{"compound": "AuAl2", "space_group": "Fm-3m", "system": "interstitial P, most stable site, P takes a site of Au and pushes that atom out, P next to 8 Al, host Au displaced off the lattice sites, P taken from PH3 with release of H2", "method": "RPBE on rescaled r²SCAN geometries", "remark": "not checked against measurements; the lowest interstitial has a host atom off its site, which may take a high barrier to reach; in the undisturbed crystal it would dissolve less, bind to vacancies more strongly and perhaps move faster", "solution energy (without zero-point energy) [eV]": 1.99, "solution energy (with zero-point energy from r2SCAN) [eV]": 1.80}
{"compound": "NiAl", "space_group": "Pm-3m", "system": "Mn-O pair (Mn on Al's site and O off-centre on a vacant Ni site), CsCl type structure, 108-site supercell, 4.52 Å apart, on lattice sites 4.75 Å apart, sharing no host neighbours, O beside 4 Al and 1 Ni", "method": "DFT (r2SCAN)", "remark": "not checked against measurements; may include binding to the vacancy beside O", "binding energy (positive if they attract) [eV]": 0.001}
{"compound": "(V_N + F) near the interface of polar-oriented GaN with overlying SiO2", "system": "5.9 Å from the SiO2/N-face GaN(000-1) interface (interface 2), on the GaN side", "method": "HISS", "remark": "one site in one model; a metastable level in HSE06; the same calculation in HSE06 missed its lab check", "transition level above valence band of GaN (+2/+1) [eV]": 3.42, "transition level above valence band of GaN (+1/0) [eV]": 2.95}
{"compound": "zinc-blende CSi", "system": "B_C-N_C, 3C polytype, charge +1, spin 1/2, about Cs symmetry, nucleus: C with 4 Si at 1.89 to 1.90 Å, 3.07 Å from the atom with the most spin, mean of 2 alike", "method": "hybrid DFT (HSE06)", "isotropic ¹³C hyperfine coupling a [MHz]": 17.7, "axial ¹³C hyperfine coupling b (A∥ = a + 2b) [MHz]": 9.05, "net spin on the atom (in its Voronoi cell) [electrons]": 0.084, "net s spin on the atom (in its PAW sphere) [electrons]": 0.004, "net p spin on the atom (in its PAW sphere) [electrons]": 0.049}
{"compound": "monoclinic HfO2", "space_group": "P21/c, no. 14", "system": "S_O-V_O, first O site 3-coordinate by Hf, mean 2.08 Å, second O site 3-coordinate by Hf, mean 2.08 Å, spin-only moments 1 μB (charge +3) and 0 μB (charge +2), charge +2 in a higher-lying local minimum", "method": "DFT (r2SCAN)", "remark": "it has rearranged away from the named sites; one charge is never the lowest (negative U)", "mass-weighted displacement ΔQ between the charge states (+3/+2) [amu^½ Å]": 2.67, "largest displacement of an atom between the charge states (+3/+2) [Å]": 0.22}
{"compound": "N replacing O, plus added H, near the interface of an amorphous HfO2 layer on amorphous In2O3", "system": "at a depth of 2.3 Å in amorphous In2O3 from interface 1", "method": "HISS", "remark": "one site in one model; a metastable level in HSE06; the glass itself may hold the carrier; the passivant doesn't stay bonded at the defect; includes a wider rearrangement of the stack; its depth differs with its charge; the same calculation in HSE06 missed its lab check", "transition level above valence band of amorphous In2O3 (+6/+5) [eV]": 2.84, "transition level above valence band of amorphous In2O3 (+2/+1) [eV]": 1.98}
{"compound": "the reactant complex of the gas-phase ligand exchange HfH2I2 + BH3 → HfH3I + BH2I", "system": "singlet", "method": "r²SCAN-D4//ωB97X-D3(BJ)", "remark": "not checked against measurements", "enthalpy at 298 K relative to the separated reactants [kJ/mol]": -248.2}
{"compound": "clean Mo(110) surface", "system": "band of the Mo-C stretch of CH3 bonded to Mo and Si (mixed with the skeletal bend at Si bonded to three C and three Mo; symmetric Mo-Si stretch of Si bonded to three C and three Mo; one mode per cell) at the reacting site before the step Cl* + SiMe3* → SiMe3Cl (earlier: SiMe3Cl dissociates at its bond to Cl), 1.1 nm² supercell", "method": "r²SCAN+rVV10", "remark": "such values missed their lab check in r2SCAN+rVV10", "harmonic wavenumber [cm-1]": 337, "harmonic wavenumber with D in place of H [cm-1]": 294}
{"compound": "heavily tellurium-doped β-Ga2O3 (C2/m) with dopants occupying 4.17% of the gallium sites (1.6×10²¹ atoms/cm³)", "system": "periodically repeated neutral dopants, site with 6 O neighbors and point symmetry m, r2SCAN lattice constants of the pristine host, no SOC", "method": "DFT (r2SCAN)", "remark": "not checked against measurements; another form is close in energy, and other methods may prefer it", "mean energy of the second-lowest minority-spin Te p level in the conduction band (above the valence band edge) [eV]": 5.79, "bottom of the second-lowest minority-spin Te p level in the conduction band (above the valence band edge) [eV]": 5.34, "top of the second-lowest minority-spin Te p level in the conduction band (above the valence band edge) [eV]": 6.35, "filling of the second-lowest minority-spin Te p level in the conduction band [%]": 0.0, "share on Te of the second-lowest minority-spin Te p level in the conduction band [%]": 34}
{"compound": "unmodified RuO2 (110) surface", "system": "ordered monolayer of the amine C18H39N (R-NH2 → RNH2*, R = octadecyl), packing density 5.1 molecules/nm², 2 per supercell", "method": "rev-vdW-DF2", "remark": "not checked against measurements; r2SCAN+rVV10's magnetism here may be an artefact", "work function of the uncoated surface [eV]": 5.68}
{"compound": "polar orthorhombic (Pca21) Hf0.5Zr0.5O2 with Ba on 3.12% of the cation sites and W on 3.12% of the cation sites", "system": "stress-free, one quasi-random Hf15Zr15BaWO64 cell, single domain, axis 1 the long one and 3 along the polarization as counted from fluorite", "method": "DFT (LDA)", "remark": "not checked against measurements", "elastic constant C11 [GPa]": 365, "elastic constant C22 [GPa]": 383, "elastic constant C33 [GPa]": 347, "elastic constant C23 [GPa]": 134, "elastic constant C13 [GPa]": 115, "elastic constant C12 [GPa]": 154}
{"compound": "bilayer of GaSe-type GaInS2 (S-In-Ga-S from the bottom) on SnSe2 midway between AbC AbbA and AbC BccB stacking", "system": "bottom-up stacking notation, uppercase anions, strained into a commensurate 1×1 cell", "method": "DFT (LDA)", "remark": "not checked against measurements", "energy relative to AbC AbbA stacking [meV per unit cell]": 19.76, "interlayer spacing between the facing atomic planes [Å]": 3.015, "electrostatic potential step (vacuum above minus below) [mV]": 305.9}